Calculated properties

With HSE06 on r²SCAN+rVV10 geometries, we obtain for Be/Sn co-doped rocksalt AlN with 25% Be and 25% Sn on the cation sites (stress-free, one quasi-random Al24Be12Sn12N48 cell) (remark: not checked against measurements) a VBM position with the wurtzite VBM as zero, anion-aligned of -0.07 eV and a LUMO level relative to the wurtzite phase's LUMO, aligned at the anions of 0.64 eV.

Calculations on oxygen vacancy (V_O) in the vicinity of the Al2SiO5/GaN(0001) interface (4.8 Å into the amorphous Al2SiO5 from interface 2, the N face, (000-1), of GaN against Al2SiO5, at a site bonded to 3 Al) with HSE06 (remark: one site in one model; this method missed its lab check) yield a one third of the trace of the 27Al hyperfine tensor A, atom with the most spin, charge state +1 of 896.7 MHz.

Calculations on Ni on Zr's site in monoclinic ZrO2 (P21/c) (charge -1, spin 1/2, about C1 symmetry, nucleus: Ni with 6 O at 1.86 to 2.19 Å, part of the defect and with the most spin) with r²SCAN on HSE06 geometries yield a local spin population from Voronoi analysis of 0.958 electrons.

Calculations on Bi solute in AlSc (Pm-3m, No. 221) (rich limits set by the pure elements or spontaneous vacancies, ignoring other compounds) with optB86b-vdW on r²SCAN geometries (remark: the same calculation in r2SCAN missed its lab check; may not be converged with the cell's size; this route is in doubt) yield an equilibrium activation energy for diffusion by the Sc vacancy mechanism, relative to its most stable site (Sc-rich limit) of 4.24 eV and an Al-rich equilibrium activation enthalpy of diffusion via V_Sc, with its most stable site as the zero of energy of 1.39 eV.

Calculations on an Au atom occupying an Ta site in amorphous Ta39Al14N47 (mean over sites) with RPBE on r²SCAN geometries (remark: not checked against measurements; a learned potential made the glass; some hops differ from the host atom's; some hops don't start from their lowest state; sites were chosen for an easy hop of the host's atom) yield a binding energy to a neighboring Ta vacancy (positive = attractive) of -0.27 eV and a ΔQ relative to Ta self-diffusion (ΔE_m − E_b, vacancy mechanism, E_b > 0 for attraction) of -0.66 eV.

With r²SCAN+rVV10, we obtain for the etch step (*Ge)SiH2F → *GeH + SiHF(g) (SiHF leaving) on Ge(111), with one H on each top Ge atom (1.25 nm² cell) a zero-point correction to the reaction energy to the separated products of -0.13 eV.

Calculations on Al(CH3)ClF adsorbed on Al-terminated D023-ZrAl3(110) with r²SCAN+rVV10//rev-vdW-DF2 (remark: the same calculation in rev-vdW-DF2 missed its lab check) yield an adsorption energy ΔE_ads (exothermic negative) of -2.18 eV and a formation energy w.r.t. Al(s) + CH4(g) + HCl(g) + HF(g) + H2(g) of -3.97 eV.

With LAK on r²SCAN geometries, we obtain for an O atom (bonded to 2 In and 2 Ga; 3.26 Å from the defect) at an O vacancy holding one H (charge -1; as H on metal; the missing O was bonded to 1 In and 3 Zn; nearest metals Zn at 2.0 Å, Zn at 2.2 Å, In at 2.2 Å, Zn at 2.4 Å and Zn at 3.2 Å) in amorphous InGaZnO_x (In/Ga/Zn molar ratio 2/1/3) (remark: such values missed their lab check; a learned potential made the glass; it may ionize in a larger cell; metals trap two of the electrons, and in HSE06 such forms are almost never as stable as charge +1) a NQCC C_Q for ¹⁷O of 2.86 MHz.

Calculations on the band of the O-H stretch of hydrogen-bonded OH bonded to Si (one mode per cell) at the reacting site after the step O-MoOCl3* + H2O → O-MoOCl2(OH)* + HCl (earlier: MoOCl4 binds at O-H and loses Cl as HCl) on α-cristobalite SiO2(101) surface with 4.9 single silanol groups per nm² (1.6 nm² cell) with PBEsol (remark: the product may have lower forms) yield an average length of the stretching bonds of 0.995 angstrom.

Calculations on a ferroelectric o-phase (Pca21) Hf0.5Zr0.5O2 (001) layer between two grounded O-terminated RuO2 (100) contacts (8 cation planes thick, ordered alloy, rutile RuO2 strained to fit the film, abrupt single-domain model, polarization counted from cubic fluorite, with 1/2 O removed and 1/2 F added for each outermost cation at its top interface, polarized away from the top interface, at the interface that the polarization points away from) with r²SCAN+rVV10 (remark: not checked against measurements; the film reconstructed here) yield a maximum height of the film's O atoms above its outermost cation plane of 1.29 angstrom.

Calculations on Nb on Mo's site beside O on Se's site in free-standing monolayer 2H-MoSe2 with rev-vdW-DF2 (remark: not checked against measurements) yield a pair binding energy for neutral defects (energy released on pairing) of 0.25 eV.

With r²SCAN with half a core hole, we obtain for an O atom (of a hydroxyl; neighbours Ga at 1.85 Å (which has 4 O), In at 2.16 Å (5 O); H at 0.990 Å; 0.99 Å from the defect) at interstitial H (charge +1; as a hydroxyl; nearest metals Ga at 2.4 Å, Ga at 2.6 Å, In at 2.8 Å, Zn at 3.1 Å and In at 3.3 Å) in amorphous InGaZnO_x (In/Ga/Zn molar ratio 1/1/2) (remark: such values missed their lab check; a learned potential made the glass) an O K-edge onset energy relative to that of the same atom in the defect-free cell of 2.52 eV and an O K-edge XAS centroid shift vs. the same atom in the defect-free structure of 1.29 eV.

With HSE06 on r²SCAN geometries, we obtain for an O atom (of a hydroxyl; neighbours Zn at 1.94 Å (which has 5 O), In at 2.13 Å (4 O); H at 0.977 Å; 0.98 Å from the defect) at interstitial H (charge -1; as a hydroxyl; nearest metals Zn at 2.3 Å, Zn at 2.4 Å, Ga at 2.6 Å, In at 2.6 Å and In at 3.0 Å) in amorphous In-Ga-Zn oxide (In:Ga:Zn = 1:3:2) (remark: such values missed their lab check; a learned potential made the glass; metals trap two of the electrons, and in HSE06 such forms are almost never as stable as charge +1) a NQCC C_Q for ¹⁷O of 6.35 MHz and a η (EFG) of 0.62.

With RPBE//r²SCAN+rVV10, we obtain for the reaction Ba* + 2 F* + 2 Ga(NMe2)3(g) → Ba vacancy + Ba(NMe2)2(g) + 2 GaF(NMe2)2(g) at a top Ba atom (originally bonded to 7 F) on BaF2 surface with (111) orientation (1.48 nm² cell) (remark: r2SCAN+rVV10 missed its lab check on which materials etch) a net reaction energy per atom removed of 5.90 eV.

Calculations on an O atom (neighbours Ga at 1.87 Å (which has 4 O), Ga at 1.92 Å (4 O), In at 2.33 Å (6 O), In at 2.34 Å (5 O); 2.58 Å from the defect) at an O vacancy (charge +2; the missing O was bonded to 2 In and 2 Ga; nearest metals Ga at 2.2 Å, Ga at 2.3 Å, In at 2.3 Å, In at 2.4 Å and Ga at 3.6 Å) in amorphous In-Ga-O with In:Ga = 3:1 with LAK on r²SCAN geometries (remark: such values missed their lab check; a learned potential made the glass) yield a NQCC C_Q for ¹⁷O of 3.34 MHz and a η (EFG) of 0.12.

Calculations on an O atom (bonded to 2 In and 2 Zn; 2.62 Å from the defect) at an O vacancy with one H 3.0 Å away (charge -1; as H on metal; the missing O was bonded to 1 In and 3 Zn; the metals nearest to the vacant site are Zn at 1.4 Å, Zn at 1.5 Å, In at 2.1 Å, Zn at 2.5 Å and Zn at 3.2 Å) in amorphous In-Zn-O with In:Zn = 1:3 with r2SCAN (remark: such values missed their lab check; a learned potential made the glass; it may ionize in a larger cell; metals trap two of the electrons, and in HSE06 such forms are almost never as stable as charge +1) yield a NQCC C_Q for ¹⁷O of 3.82 MHz and a η (EFG) of 0.56.

With ωB97M-V//ωB97X-D3(BJ), we obtain for the gas-phase ligand exchange via proton transfer Ti(CH3)Cl3 + CH3CH(CH3)OH → Ti(CH3CH(CH3)O)(CH3)Cl2 + HCl (remark: this method missed its lab check on activation energies) an enthalpic barrier at 298 K from infinitely separated reactants along the singlet reaction path of 9.1 kJ mol⁻¹.

With r²SCAN on r²SCAN+rVV10 geometries, we obtain for the reaction S-S + HBr → S-Br + H-S of one molecule with one S-S bond in amorphous-phase GeS2 (at one 2.05 Å bond picked for a low transition state, with the attacked S bonded to 1 S and 1 Ge, and the leaving S to 1 S and 1 Ge at an angle of 101° to the bond) (remark: barely checked against measurements; a learned potential made the glass; other bonds change too; probably about 0.2 eV too low, to judge by coupled cluster on molecules; the highest of 2 saddles) an E(TS) − E(free molecule) − E(empty glass) of 0.90 eV and an E_act with respect to the molecule's most favorable state next to the bond of 1.06 eV.

With PBEsol on rescaled r²SCAN geometries, we obtain for a free-standing 1.1 nm thick (100) film of CuAl2 (I4/mcm) (11 atomic layers, both faces Al-terminated and cut 1.09 Å above the next Al layer, with 3.5 O atoms/nm² adsorbed in an ordered layer on the top face, 300 K, current along [001]) (remark: not checked against measurements; partly reconstructed from the ideal cut) a ballistic conductance per unit width G/W of 7.33 G₀/nm, a Sharvin conductance per unit area of 0.515 ×10¹⁵ S/m², a (G_bal/A)/(G_bal/A)_bulk of 0.451, an electrical conductivity normalized to the bulk value for the same constant relaxation time of 0.275 and a G_bal/G_bal,clean along the same crystal direction of 0.509.

With ωB97M-V/SMD//B3LYP-D4, we obtain for the second transition state (TS2) of Si–Si bond oxidation by the HO2⁻ anion in water, Si(SiH3)(OH)2–SiH3 cluster model of Si (no further explicit waters, etchant at 1 mol/L, multistep oxidation; at this point: Si-O forms, Si-Si breaks and O-O breaks) a Si-Si Wiberg bond order (bond to the leaving group) of 0.64, a central Si atomic charge (IAO) of 1.27 e and an IAO atomic charge on the departing Si atom of 0.24 e.

With optB88-vdW on rev-vdW-DF2 geometries, we obtain for an ordered monolayer of the amine C18H39N (R-NH2 → RNH2*, R = octadecyl) on bare WC(0001), ending in W (3.9 molecules per nm², 2 per cell) (remark: this kind of calculation missed its lab check; such changes were mostly too negative; noisy by about 0.05 eV) a work function difference (coated minus uncoated) of -2.54 eV.

With HSE06, we obtain for a single F-for-O substitution in amorphous-phase Ga2O3 (at an O site originally bonded to Ga at 1.84 Å, Ga at 1.84 Å, Ga at 1.91 Å, Fermi level at the conduction band minimum, against ½F2 and ½O2) (remark: a learned potential made the glass; not checked against measurements; one site in one model; may include the glass's own relaxation; includes a lasting rearrangement of the glass) an E_f (q = +1) of 0.50 eV.

Calculations on an O atom (bonded to 3 Ga at 1.84 to 2.03 Å) (the lower in coupling of 2 such) in amorphous In-Ga oxide (In:Ga = 1:5) (defect-free, quenched sample 3) with HSE06 on r²SCAN geometries (remark: such values missed their lab check; a learned potential made the glass) yield a NQCC C_Q for ¹⁷O of 4.75 MHz.

With r²SCAN+rVV10 on rescaled rev-vdW-DF2 geometries, we obtain for inward diffusion of B at the Co/Si-terminated CoSi(100) surface (1.3 B atoms/nm², from its most stable site up to 2.15 Å deep to that 2.15 to 4.3 Å deep) (remark: not checked against measurements; the slab may have a lower magnetic state; a host atom moved far off its site; metastable, as a structure with a displaced host atom lies lower; the saddle leads to a state with a displaced host atom; not the effective barrier, as the route passes a lower minimum that would trap the atom) an E_TS − E_IS without zero-point energy of 0.84 eV.